Computed values

At the DFT-r2SCAN level, La₄Pd₂In₅ in P2/m, monoclinic shows a mean Bader charge (La) of 1.37 e, a mean Bader charge (Pd) of -1.17 e and a mean Bader charge (In) of -0.63 e.
According to DFT-r2SCAN, Sc₂CuAl₃ in P6₃/mmc, hexagonal has a mean Bader charge (Sc) of 1.39 e, a mean Bader charge (Cu) of -1.80 e and a mean Bader charge (Al) of -0.32 e.
At the DFT-r2SCAN level, Nb₂PdCu in P4/mmm, tetragonal shows a mean Bader charge (Nb) of 0.77 e, a mean Bader charge (Pd) of -1.05 e and a mean Bader charge (Cu) of -0.48 e.
According to DFT-r2SCAN, HfRu₄Al₃ in Pmmm, orthorhombic has a mean Bader charge (Hf) of 1.59 e, a mean Bader charge (Ru) of -1.84 e and a mean Bader charge (Al) of 1.93 e.
At the DFT-r2SCAN level, SrMg2Ni9 in R-3m shows a mean Bader charge (Sr) of 1.25 e, a mean Bader charge (Mg) of 1.59 e and a mean Bader charge (Ni) of -0.49 e.
According to r2SCAN+rVV10, C₁₆H₁₀N₄O₂ in P1̄, triclinic has a mean Bader charge (C) of 0.31 e, a mean Bader charge (H) of 0.09 e, a mean Bader charge (O) of -1.19 e and a mean Bader charge (N) of -0.86 e.
According to r2SCAN+rVV10, Nb2Se in P4/nmm has a mean Bader charge (Nb) of 0.48 e and a mean Bader charge (Se) of -0.96 e.
According to r2SCAN+U, Ba₂BiFeO₆ in Fm3̄m, cubic has a mean Bader charge (Ba) of 1.59 e, a mean Bader charge (Bi) of 2.53 e, a mean Bader charge (Fe) of 1.95 e and a mean Bader charge (O) of -1.28 e.
According to r2SCAN+rVV10, C₂₂H₁₈N₄O₆ in P1̄, triclinic has a mean Bader charge (C) of 0.30 e, a mean Bader charge (H) of 0.22 e, a mean Bader charge (O) of -1.10 e and a mean Bader charge (N) of -0.98 e.
According to r2SCAN+rVV10, C9H12N6O5 in P-1 has a mean Bader charge (C) of 1.01 e, a mean Bader charge (H) of 0.28 e, a mean Bader charge (O) of -1.11 e and a mean Bader charge (N) of -1.15 e.
At the r2SCAN+U level, Mg₂V₄O₉ in C2/c, monoclinic shows a mean Bader charge (Mg) of 1.76 e, a mean Bader charge (V) of 2.08 e and a mean Bader charge (O) of -1.31 e.
According to r2SCAN+rVV10, Y₆Sb₅S in C2/m, monoclinic has a mean Bader charge (Y) of 1.74 e, a mean Bader charge (Sb) of -1.78 e and a mean Bader charge (S) of -1.56 e.
At the r2SCAN+rVV10 level, C12H8N2O5 in C2/c shows a mean Bader charge (C) of 0.13 e, a mean Bader charge (H) of 0.13 e, a mean Bader charge (O) of -0.64 e and a mean Bader charge (N) of 0.33 e.
At the r2SCAN+rVV10 level, Ag₃TeSe₃Cl in R3m, rhombohedral shows a mean Bader charge (Ag) of 0.38 e, a mean Bader charge (Te) of 0.78 e, a mean Bader charge (Se) of -0.42 e and a mean Bader charge (Cl) of -0.65 e.
According to DFT-r2SCAN, ScCoAs in P6̄2m, hexagonal has a mean Bader charge (Sc) of 1.55 e, a mean Bader charge (Co) of -0.19 e and a mean Bader charge (As) of -1.35 e.
At the DFT-r2SCAN level, Cs₂PbZrO₄ in Pmmn, orthorhombic shows a mean Bader charge (Cs) of 0.82 e, a mean Bader charge (Pb) of 1.27 e, a mean Bader charge (Zr) of 2.44 e and a mean Bader charge (O) of -1.34 e.